Simulation summary

PBEsol run on GeBi2Te4, atomically thin sheet finished: average in-plane Young's modulus of the sheet = 81.50 N/m
PBEsol run on BN, atomically thin sheet finished: average in-plane Young's modulus of the sheet = 276.4 N/m
PBEsol run on AlTe, atomically thin sheet finished: average in-plane Young's modulus of the sheet = 21.58 N/m
PBEsol run on MoSSe, atomically thin sheet finished: average in-plane Young's modulus of the sheet = 119.2 N/m